First-principles data

formula, symmetry, functional, me* [mₑ]
ordered Si₀.₅Ge₀.₅S₂, "I4₁/a, No. 88", r2SCAN+D3(BJ), 0.39
Be2CdSe3, Fdd2, r2SCAN meta-GGA, 0.22